Simulation summary

With HSE06, we obtain for K₅Rb₃Th₂Se₈ [P1] an average distance d_avg from Rb to the 4 nearest atoms of 3.329 Å.